formula & space group & theory & volume [Å³ per atom] \\
\hline
TiInC & P4/nmm & DFT-r2SCAN & 15 \\
Ru3Rh & P63/mmc & DFT-r2SCAN & 14 \\
Sc3InN4 & Cmmm & DFT-r2SCAN & 12 \\
Ni2TiSiO6 & P-1 & r2SCAN+U & 10 \\